Computed values

crystal; space group; system; functional; result
Sn2PtSe6; #164; -1.2% uniaxial strain along [11-20]; PBE+D3(BJ); "lattice parameter a 3.816 Å; unit-cell edge length c 16.80 Å; D_calc 7.157 g/cm3; average nearest-neighbour interatomic distance 2.654 Å; shortest bond length from Sn to its first coordination sphere 2.714 Å; distance from tin to the furthest atom in its first coordination sphere 2.730 Å"
YGa2AlN4; #6; -; PBEsol; "lattice parameter a 5.198 Å; unit cell dimension b 3.304 Å; unit-cell edge length c 5.853 Å; D_calc 5.144 g/cm3; average nearest-neighbour interatomic distance 1.942 Å; β (conventional cell) 90.98 deg"
NbSSe; #156; -; PBE+D3(BJ); "lattice parameter a 3.357 Å; unit-cell edge length c 23.65 Å; D_calc 5.866 g/cm3; average nearest-neighbour interatomic distance 2.516 Å; shortest bond length from S to its first coordination sphere 2.459 Å; distance from sulfur to the furthest atom in its first coordination sphere 2.476 Å"
TiNiSi4; R-3m; -; PBEsol; "lattice parameter a 3.642 Å; unit-cell edge length c 22.65 Å; D_calc 4.191 g/cm3; average nearest-neighbour interatomic distance 2.353 Å"